BN, freestanding sheet, biaxial in-plane strain ε = +3%; r²SCAN; E_strained − E_unstrained: 51.51 meV atom⁻¹; mean in-plane stress (σxx + σyy)/2 (negative in compression): 9.612 N/m
Pt7IrSi8 [Pm], -1.5% (100) biaxial strain; MACE-MPA-0 (machine-learned potential); E_strained − E_unstrained: 7.433 meV atom⁻¹; average in-plane stress (σxx + σyy)/2 (tensile > 0): -5.319 GPa